DFT results

orthorhombic AlCuSTe (I2_12_12_1), Co-for-Al substitution (Co_{Al}), 1 out of 8 | DFT-r2SCAN | total spin magnetic moment of the cell 2.099 μ_B | largest on-site spin moment 2.205 μ_B